Computed values

When WSnS2Se2 [No. 160] is calculated with r2SCAN+rVV10, the lowest optical-branch frequency at the BZ center (negative for an imaginary mode) is -39.05 cm⁻¹.
When Ag2TlBiCl6 [No. 146] (ε_biax = +1% in the (0001) plane) is calculated with HSE06, the computed energy gap is 4.0 eV.